DFT results

Calculations on a neutral vacancy on the S sublattice (V_S) in a sheet of TiS₂ (48-atom cell) with PBE (remark: doubtful: the moment doesn't fit the electron count, so bands are partly filled on this k-mesh) yield a calculated largest spacing between adjacent energy levels near the Fermi level of 0.255 eV and a calculated highest occupied to lowest unoccupied eigenvalue gap of 0.000 eV. With PBE, we obtain for a neutral vacancy on the Sr sublattice (V_Sr) in cubic SrTiO₃ (space group Pm3̄m) (35-atom cell) a maximum atom-resolved spin moment of 0.132 Bohr magnetons. With PBEsol, we obtain for PtPb (space group P63/mmc) a lattice parameter a of 4.289 Å, a length of lattice vector c of 5.472 Å, a D_calc of 15.32 g/cm^3, an average nearest-neighbour interatomic distance of 2.783 Å and a shortest interatomic distance of 2.736 Å. Measurements on it find a = 4.26, c = 5.47 Å (B8_1). Calculations on CsFeSe2 (space group Immm) with PBE yield a lattice parameter a of 5.620 Å, a lattice parameter b of 7.359 Å and a length of lattice vector c of 12.79 Å.